DFT results

## BeMgSi2As4 (No. 121), at the lattice parameters of BeMgGe2As4
PBEsol results
frequency of the lowest Γ-point optical mode (negative values denote imaginary frequencies): 89.70 cm-1

## Sr3Ga2SnGe (No. 44)
r2SCAN results
frequency of the lowest Γ-point optical mode (negative values denote imaginary frequencies): 54.36 cm-1